Task: estimate the HSE06 result for a silicon-on-aluminum substitution in rhombohedral AlF₃.
Answer: distance from the Si atom to its nearest neighbour, F (charge +1) 1.69 Å, displacement of the Si atom from the lattice site (charge +1) 0.00 Å, distance from the Si atom to its nearest neighbour, F (charge -1) 1.93 Å and displacement of the Si atom from the lattice site (charge -1) 0.07 Å

Q: What does r²SCAN give for a silicon-on-calcium substitution in α-CaF₂ (remark: this charge state isn't settled)?
A: The distance from the Si atom to its nearest neighbour, F (charge -3) is 2.19 Å, the displacement of the Si atom from the lattice site (charge -3) is 1.13 Å, the distance from the Si atom to its nearest neighbour, F (charge -4) is 2.31 Å and the displacement of the Si atom from the lattice site (charge -4) is 1.19 Å.